Calculated properties

1. VTiCs₂F₆ in C2/m, no. 12: r2SCAN+U volume per atom 18.8 Å^3/atom
2. KNaAu2O4 in C2/m: HSE06 calculated Eg 3.02 eV
3. Na₄AsI in I4₁/amd, no. 141: r2SCAN+rVV10 magnetic moment per atom 0.00 μ_B/atom
4. Mn3SbN in P-4m2: r2SCAN volume per atom 14.9 Å^3/atom
5. ThRhSn in F-43m: r2SCAN density ρ 9.95 g cm⁻³, energy relative to competing phases 133 meV atom⁻¹, cohesive energy (E_coh) 5.73 eV per atom, density of states at the Fermi energy 1.70 per eV per atom
6. NaAg2BiF6 in P21/c: HSE06 calculated Eg 5.13 eV
7. BeNi₂TbSi in I4mm, no. 107: PBE volume per atom 14.3 Å^3/atom
8. Y2ScIr in P21/c: r2SCAN largest local moment 0.09 μ_B, saturation magnetic polarisation Js 0.04 T, magnitude of the spin polarisation P at the Fermi energy 7 %, E(lowest non-FM order) − E(FM) 14 meV per magnetic atom
9. B₁₄Se₅ in Cm, no. 8: r2SCAN+rVV10 heat of formation -0.17 eV per atom
10. TlMn₂AsS in I4mm, no. 107: r2SCAN magnetic moment per atom 0.00 μ_B/atom
11. CoCuKF₆ in P4/nmm, no. 129: r2SCAN+U magnetic moment per atom 0.00 μ_B/atom
12. LaIr3PtBe4 in Imm2, no spin: r2SCAN heat of formation -0.64 eV per atom